Si-Si bond-breaking attack of HF2⁻(aq) on the Si(SiH3)(OH)2-SiH3 cluster model of silicon, 3 additional explicit water molecules, 1 M etchant, associative mechanism
functional: B3LYP-D4/C-PCM
remark: this method missed its lab check
free energy rise between the two structures that determine the ωB97M-V barrier (25 °C): 70.0 kJ/mol

a 5-layer stack of WSe2 in AbA CaC AbA BcB CaC stacking, sites lettered from the bottom, anions in capitals
functional: LDA
remark: not checked against measurements
valence-band maximum (VBM) vs. vacuum above the slab: -5.162 eV
conduction band edge with respect to the vacuum level above the slab: -4.219 eV

superlattice of alternating (111) layers of perovskite SrTiO3 and CaTiO3, 1 and 3 cation planes in turn, stress-free, space group P21, pseudocubic axes a ≤ b ≤ c, single domain at 0 K and fixed strain
functional: r2SCAN+rVV10 with PBEsol's Born charges and ε∞
remark: this method missed its lab check; functionals disagree on how polar it is; the cell is polar, so this may be a frozen ferroelectric's response; omits the quantum motion that keeps real SrTiO3 non-polar
Tr(ε_static)/3: 329
static dielectric constant perpendicular to the layers: 385
static dielectric constant along a: 404
b-axis static dielectric constant: 292
c-axis static dielectric constant: 292

amorphous SiO2 surface with 4.1 OH nm⁻², etch step (*O)3Si(OH) + H2O(g) → (*O)2Si(OH)2 + *OH (H2O breaking the Si-O back bond), initial d(Si–O) = 1.59, 1.61, 1.64, 1.65 Å at one Si site, 1.45 nm² supercell
functional: ωB97M-V//r2SCAN+rVV10
remark: r2SCAN+rVV10 missed its lab check on barriers; a higher saddle may lie on the way; one patch of a glass that a learned potential made; one site of one small amorphous model; the surface is metastable, as it has a lower form
Ea from the adsorbed state: 1.58 eV
transition-state energy relative to the separated reactants: 0.92 eV
backward reaction barrier: 1.98 eV

rutile TiO2 with 1 La for Ti and 1 Ta for Ti in 8 formula units, lowest arrangement found, stress-free, space group P1
functional: r2SCAN+rVV10
remark: not checked against measurements; the rutile cell is partly reconstructed
O weight at the valence band maximum (VBM): 0.98
normalized projection of the CBM onto Ti atoms: 0.92

Mo substituting for Si at the coincidence interface of tetragonal MoSi2(110) with N-terminated wurtzite AlN(000-1), Γ = 1/0.71 nm⁻² (antisite atoms), 4:9 surface-cell registry, azimuthal rotation 0.1°, AlN strained -2.8% and -3.1%
functional: r2SCAN
remark: not checked against measurements; an idealized interface, with no sites tried inside the AlN; the conductor would break within itself first; the fracture surfaces are metastable
free-surface segregation energy of an antisite atom in MoSi2, segregated to the MoSi2 fracture surface (negative if bound): -4.52 eV

gaseous ZnCl2(PH3)
functional: PBE0-D3(BJ)
electric dipole moment: 5.62 D
ε_HOMO: -8.18 eV
calculated ε_LUMO − ε_HOMO: 6.91 eV
zero-point energy (ZPE): 75.0 kJ/mol
standard molar entropy S°_m(298 K): 382 J/(mol K)
harmonic frequency of the strongest IR band: 452 1/cm

amorphous In-Ga-Zn oxide (In:Ga:Zn = 1:3:2), In atom (neighbours O at 1.98, 2.07, 2.11 and 2.11 Å; nearest metal Zn at 3.07 Å; 2.64 Å from the defect) at an O vacancy (charge +1; the missing O was bonded to 1 In, 1 Ga and 2 Zn; nearest metals Ga at 1.6 Å, Zn at 1.8 Å, In at 2.6 Å, Zn at 2.8 Å and Ga at 3.4 Å)
functional: r2SCAN
remark: a learned potential made the glass; this form is never the stable one in HSE06
s-projected atomic spin population (PAW sphere): -0.001 electrons
p spin population ρp inside the atom's PAW sphere: -0.002 electrons
on-site d spin population (PAW sphere): 0.001 electrons